Task: estimate the PBE0-D3(BJ)//ωB97X-D3(BJ) result for the gas-phase dissociative electron attachment e⁻ + GeHEt2 → GeEt2⁻ + H (remark: not checked against measurements).
Answer: thermodynamic energy threshold E_thr at 0 K 1.66 eV

Task: estimate the PBE0-D3(BJ)//ωB97X-D3(BJ) result for the gas-phase dissociative ionization e⁻ + W(iPr)Cl5 → WCl5⁺ + iPr + 2 e⁻ (remark: not checked against measurements).
Answer: thermodynamic energy threshold E_thr at 0 K 9.30 eV

Q: What does ωB97M-V//ωB97X-D3(BJ) give for the gas-phase dissociative ionization e⁻ + Co(CO)2(NO)(NCMe) → Co(CO)2(NCMe) + NO⁺ + 2 e⁻ (NCMe: acetonitrile) (remark: not checked against measurements; spin-contaminated)?
A: The thermodynamic energy threshold E_thr at 0 K is 11.03 eV.

Q: What does ωB97M-V//ωB97X-D3(BJ) give for electron ionization of gaseous AlCl(OH)2 with neutral loss of AlCl(OH) to leave OH⁺ and 2 free electrons (remark: not checked against measurements)?
A: The thermodynamic energy threshold E_thr at 0 K is 18.48 eV.

Task: estimate the ωB97M-V//ωB97X-D3(BJ) result for the gas-phase dissociative ionization e⁻ + Al(allyl)Me2 → AlMe2⁺ + allyl + 2 e⁻ (remark: not checked against measurements).
Answer: thermodynamic energy threshold E_thr at 0 K 9.03 eV

Task: estimate the B2GP-PLYP-D3(BJ)//ωB97X-D3(BJ) result for the gas-phase dissociative ionization e⁻ + Re(OMe) → Re⁺ + OCH3 + 2 e⁻ (remark: not checked against measurements).
Answer: thermodynamic energy threshold E_thr at 0 K 10.72 eV

Q: What does r2SCAN-D4//ωB97X-D3(BJ) give for the gas-phase dissociative electron attachment e⁻ + GeEtCl → GeEt + Cl⁻ (remark: not checked against measurements)?
A: The thermodynamic energy threshold E_thr at 0 K is 0.62 eV.

Q: What does PBE0-D3(BJ)//ωB97X-D3(BJ) give for the gas-phase dissociative electron attachment e⁻ + LaMeCl2 → LaMeCl⁻ + Cl (remark: not checked against measurements)?
A: The thermodynamic energy threshold E_thr at 0 K is 4.32 eV.

Q: What does B2GP-PLYP-D3(BJ)//ωB97X-D3(BJ) give for the gas-phase ion-pair formation e⁻ + InMe(NEt2) → In(NEt2)⁺ + CH3⁻ + e⁻ (remark: not checked against measurements)?
A: The thermodynamic energy threshold E_thr at 0 K is 7.45 eV.

Q: What does ωB97M-V//ωB97X-D3(BJ) give for e + AlF2Cl → F + AlFCl+ + 2e (dissociative ionization, gas phase) (remark: not checked against measurements)?
A: The thermodynamic energy threshold E_thr at 0 K is 14.74 eV.

Task: estimate the PBE0-D3(BJ)//ωB97X-D3(BJ) result for the gas-phase ion-pair formation e⁻ + Ru(EtCp) → Ru⁺ + EtCp⁻ + e⁻ (remark: not checked against measurements; an atom's spin-orbit lowering may be too small).
Answer: thermodynamic energy threshold E_thr at 0 K 8.74 eV

Task: estimate the CCSD(T)//ωB97X-D3(BJ) result for dissociative electron capture by Nb(NH2)3 in the gas phase giving Nb(NH2)2 + NH2⁻ (remark: not checked against measurements).
Answer: thermodynamic energy threshold E_thr at 0 K 3.21 eV

Q: What does PBE0-D3(BJ)//ωB97X-D3(BJ) give for the gas-phase EI fragmentation pathway COCl2 + e⁻ → ClCO + Cl⁺ + 2e⁻ (remark: not checked against measurements)?
A: The thermodynamic energy threshold E_thr at 0 K is 16.29 eV.

Task: estimate the B2GP-PLYP-D3(BJ)//ωB97X-D3(BJ) result for the gas-phase ion-pair formation e⁻ + SiH3CH2SiH2Me → SiH2Me⁻ + CH2SiH3⁺ (rearranged) + e⁻ (parent molecule: 1,3-disilabutane) (remark: not checked against measurements).
Answer: thermodynamic energy threshold E_thr at 0 K 9.66 eV

Q: What does r2SCAN-D4//ωB97X-D3(BJ) give for the gas-phase dissociative ionization e⁻ + TiF(NMe2) → Ti(NMe2)⁺ + F + 2 e⁻ (remark: not checked against measurements)?
A: The thermodynamic energy threshold E_thr at 0 K is 12.44 eV.

Q: What does r2SCAN-D4//ωB97X-D3(BJ) give for the gas-phase EI fragmentation pathway RuOF2 + e⁻ → RuF2 + O⁺ + 2e⁻ (remark: not checked against measurements)?
A: The thermodynamic energy threshold E_thr at 0 K is 18.15 eV.